Compound	System	Method	Remark	Number of unpaired electrons (q = +4)	Number of unpaired electrons (q = +3)	Number of unpaired electrons (q = +2)	Number of unpaired electrons (q = +1)	Number of unpaired electrons (q = 0)	Number of unpaired electrons (q = -1)
tetragonal zirconium oxide	Rh(Zr) defect	r2SCAN meta-GGA	the spin is unsure	3	2	1	2	1	0.0